First-principles data

1. Th2Ni7RhP [Amm2]: r²SCAN volume 15 Å³ per atom